Q: What does r2SCAN+U give for TlMnF4 (C2/c)?
A: The pressure coefficient of the band gap dE_g/dP is -55.0 meV/GPa, the calculated derivative of the band gap with respect to ln V is 2.06 eV, the calculated V(∂E$_{g}$^dir/∂V) is 2.63 eV, the logarithmic volume derivative of the magnetic moment is 0.03 and the bulk modulus under hydrostatic loading is 37.5 GPa.

Q: What does r2SCAN+rVV10 give for Hg$_{2}$Mg$_{3}$Se$_{5}$ (I$\bar{4}$m2)?
A: The pressure coefficient of the band gap dE_g/dP is 41.1 meV/GPa, the calculated derivative of the band gap with respect to ln V is -2.12 eV, the calculated V(∂E$_{g}$^dir/∂V) is -2.12 eV and the bulk modulus under hydrostatic loading is 51.6 GPa.

Q: What does r²SCAN give for NbP$_{3}$O$_{9}$ (Cc)?
A: The pressure coefficient of the band gap dE_g/dP is 22.9 meV/GPa, the calculated derivative of the band gap with respect to ln V is -0.97 eV, the calculated V(∂E$_{g}$^dir/∂V) is -1.07 eV, the logarithmic volume derivative of the magnetic moment is 0.09 and the bulk modulus under hydrostatic loading is 42.4 GPa.

Task: estimate the r2SCAN+rVV10 result for In$_{2}$Te$_{5}$(I) (Cc).
Answer: pressure coefficient of the band gap dE_g/dP -171 meV/GPa, calculated derivative of the band gap with respect to ln V 3.11 eV, calculated V(∂E$_{g}$^dir/∂V) 1.70 eV and bulk modulus under hydrostatic loading 18.2 GPa

Q: What does r2SCAN+rVV10 give for C13H11BrN2O (P-1)?
A: The pressure coefficient of the band gap dE_g/dP is -122 meV/GPa, the calculated derivative of the band gap with respect to ln V is 1.30 eV, the calculated V(∂E$_{g}$^dir/∂V) is -0.06 eV and the bulk modulus under hydrostatic loading is 10.6 GPa.

Q: What does r2SCAN+U+rVV10 give for C$_{10}$H$_{28}$Co$_{2}$N$_{2}$O$_{18}$ (P$\bar{1}$)?
A: The pressure coefficient of the band gap dE_g/dP is -14.2 meV/GPa, the calculated derivative of the band gap with respect to ln V is 0.37 eV, the calculated V(∂E$_{g}$^dir/∂V) is 0.48 eV, the logarithmic volume derivative of the magnetic moment is -0.01 and the bulk modulus under hydrostatic loading is 25.9 GPa.

Task: estimate the r²SCAN result for Mn$_{2}$FeC$_{6}$N$_{6}$ (P$\bar{3}$1m).
Answer: pressure coefficient of the band gap dE_g/dP -36.5 meV/GPa, calculated derivative of the band gap with respect to ln V 2.56 eV, calculated V(∂E$_{g}$^dir/∂V) 2.89 eV, logarithmic volume derivative of the magnetic moment 0.14 and bulk modulus under hydrostatic loading 70.3 GPa

Q: What does r²SCAN give for BaPdF6 (R-3)?
A: The pressure coefficient of the band gap dE_g/dP is -24.0 meV/GPa, the calculated derivative of the band gap with respect to ln V is 0.56 eV, the calculated V(∂E$_{g}$^dir/∂V) is 0.35 eV and the bulk modulus under hydrostatic loading is 23.2 GPa.

Q: What does r²SCAN give for WZrBaO$_{6}$ (P$\bar{3}$1c)?
A: The pressure coefficient of the band gap dE_g/dP is 6.5 meV/GPa, the calculated derivative of the band gap with respect to ln V is -0.51 eV, the calculated V(∂E$_{g}$^dir/∂V) is -0.51 eV and the bulk modulus under hydrostatic loading is 78.7 GPa.

Q: What does r²SCAN give for Al$_{7}$GaO$_{12}$ (R$\bar{3}$)?
A: The pressure coefficient of the band gap dE_g/dP is 48.6 meV/GPa, the calculated derivative of the band gap with respect to ln V is -12.3 eV and the bulk modulus under hydrostatic loading is 254 GPa.

Q: What does r²SCAN give for Bi2TeO6 (Cmce)?
A: The pressure coefficient of the band gap dE_g/dP is 30.5 meV/GPa, the calculated derivative of the band gap with respect to ln V is -3.54 eV, the calculated V(∂E$_{g}$^dir/∂V) is -3.81 eV and the bulk modulus under hydrostatic loading is 116 GPa.

Task: estimate the r²SCAN result for Cu2HfS3 (C2/m).
Answer: pressure coefficient of the band gap dE_g/dP -45.4 meV/GPa, calculated derivative of the band gap with respect to ln V 2.04 eV and bulk modulus under hydrostatic loading 44.8 GPa

Q: What does r2SCAN+rVV10 give for LiIn(IO3)4 (P-1)?
A: The pressure coefficient of the band gap dE_g/dP is -12.3 meV/GPa, the calculated derivative of the band gap with respect to ln V is 0.48 eV, the calculated V(∂E$_{g}$^dir/∂V) is 0.26 eV and the bulk modulus under hydrostatic loading is 38.8 GPa.

Task: estimate the r2SCAN+U result for FeHfSbO6 (P42nm).
Answer: pressure coefficient of the band gap dE_g/dP 17.1 meV/GPa, calculated derivative of the band gap with respect to ln V -3.58 eV, calculated V(∂E$_{g}$^dir/∂V) -3.54 eV, logarithmic volume derivative of the magnetic moment 0.03 and bulk modulus under hydrostatic loading 209 GPa

Q: What does r²SCAN give for MgCa$_{2}$SrF$_{8}$ (P2/m)?
A: The pressure coefficient of the band gap dE_g/dP is 59.8 meV/GPa, the calculated derivative of the band gap with respect to ln V is -4.97 eV, the calculated V(∂E$_{g}$^dir/∂V) is -4.86 eV and the bulk modulus under hydrostatic loading is 83.1 GPa.

Task: estimate the r²SCAN result for MgGe$_{2}$Se$_{3}$ (Immm).
Answer: pressure coefficient of the band gap dE_g/dP -41.0 meV/GPa, calculated derivative of the band gap with respect to ln V 2.60 eV, calculated V(∂E$_{g}$^dir/∂V) 2.67 eV and bulk modulus under hydrostatic loading 63.5 GPa